Calculated properties

At the DFT (r2SCAN) level, MgPbSe2 [P-1] shows a lattice constant a of 4.109 angstrom, a unit-cell edge length b of 7.123 angstrom and a c-axis lattice parameter of 7.297 angstrom. According to HSE12, the (100) surface of La2AuCu [Pmn21] (9.3 Å film) has an electron work function of 3.1 eV. At the DFT-PBEsol level, MnFe2Pt2Ni [P4/mmm] (remark: not the ground state) shows a lattice constant a of 2.685 angstrom, a c-axis lattice parameter of 10.71 angstrom, a crystallographic density Dx of 13.23 g/cm3, an average nearest-neighbour interatomic distance of 2.573 angstrom and a shortest interatomic distance of 2.488 angstrom. At the DFT (r2SCAN) level, Y6P2SbAs3 [Cm] shows a crystallographic density Dx of 5.233 g/cm3, an average nearest-neighbour interatomic distance of 2.885 angstrom, a lattice constant a of 21.49 angstrom, a unit-cell edge length b of 4.121 angstrom, a c-axis lattice parameter of 7.156 angstrom and a lattice parameter β (conventional cell) of 109.4 degrees. At the DFT-PBEsol level, Cr replacing Cu (Cr_Cu) in delafossite CuGaO2 (25% Cr doping) shows a theoretical electronic gap between occupied and empty levels of 0.000 eV. At the HISS level, Sr3Bi2O(110) surface [Cmcm] (11.3 Å thick film) (remark: doubtful) shows an average DOS within approximately ±0.2 eV of the Fermi level of 0.118 states/eV per atom. At the DFT (r2SCAN) level, neutral interstitial Cs (Cs_i) in CsKSeF6 [P312] (supercell size: 27 atoms) shows a total magnetization of the cell of 0.999 μ_B and a largest local spin magnetic moment μ_spin of 0.184 μ_B. According to DFT-PBEsol, Na4NiPdCr2F14 [C2/m] has a crystallographic density Dx of 3.722 g/cm3, an average nearest-neighbour interatomic distance of 2.004 angstrom, a lattice constant a of 10.38 angstrom, a unit-cell edge length b of 10.32 angstrom, a c-axis lattice parameter of 7.242 angstrom and a lattice parameter β (conventional cell) of 133.8 degrees. At the rev-vdW-DF2 level, As replacing S (As_S) (site 2 of 6) in ordered WS1.5Te0.5 [P3m1] (1 in every 18 substituted) shows an energy of substitution of 1.8 eV. At the DFT (r2SCAN) level, a neutral C vacancy defect (Va_C) (site 2 of 2) in Ta3Nb2VC6 [C2/m] (supercell size: 36 atoms) shows an average displacement of first-nearest-neighbor atoms away from the defect site of 0.109 angstrom and a max. displacement of host atoms of 0.198 angstrom. According to DFT-PBEsol, Sc2SnN(11-20) surface [R-3m] (9.8 Å thick film) has an electron work function of 3.1 eV. At the DFT (LDA) level, PbCu2O3 [Cmmm] shows a V/N of 13 A^3/atom.